## tin lead mercury telluride (Sn₂Pb₂HgTe₅) [Cm]
LDA results
remark: doubtful: it includes the strain energy of another functional's geometry
enthalpy of formation: -0.3 eV per atom

## CsRbK₂Ca₄P₄ [I4mm]
HSE06 results
enthalpy of formation: -0.8 eV per atom

## calcium hafnium chloride (CaHfCl₆) [R3̄]
r2SCAN results
enthalpy of formation: -2.3 eV per atom

## TaNb₃Co₈Al₄ intermetallic [Pm3̄m]
PBEsol results
enthalpy of formation: -0.5 eV per atom

## GaBAs₂ [Pmc2₁]
vdW-DF3-opt2 results
enthalpy of formation: 0.0 eV per atom

## In₄Sn₄SbP₃ [P4̄3m]
PBEsol results
enthalpy of formation: 0.3 eV per atom

## NbWMn₂ intermetallic [Fm3̄m]
PBEsol results
enthalpy of formation: 0.0 eV per atom

## CaPdGa intermetallic [P2₁/c]
rev-vdW-DF2 results
remark: doubtful: it includes the strain energy of another functional's geometry
enthalpy of formation: -0.7 eV per atom

## Mn₂Fe₉Co intermetallic [P6̄m2]
PBEsol results
remark: doubtful
enthalpy of formation: 0.0 eV per atom

## CuCoAl₂ intermetallic [P4/mmm]
SevenNet-l3i5 (machine-learned potential) results
enthalpy of formation: -0.4 eV per atom

## TaCo2B4 [Immm]
RPA@PBEsol results
remark: doubtful: it includes the strain energy of another functional's geometry
enthalpy of formation: -0.5 eV per atom

## Al2CS [P-4m2]
r2SCAN results
enthalpy of formation: -0.7 eV per atom

## tantalum tin carbide (Ta₃SnC₄) [Pm]
PET-OMat-S (machine-learned potential) results
enthalpy of formation: 0.5 eV per atom

## Rh2CoPtAl4 [R-3m]
MACE-MPA-0 (machine-learned potential) results
enthalpy of formation: -0.9 eV per atom

## Cu₃PtZn intermetallic [C2/c]
r2SCAN results
enthalpy of formation: -0.2 eV per atom

## In₄AlN₃As₂ [Cm]
r2SCAN results
enthalpy of formation: -0.2 eV per atom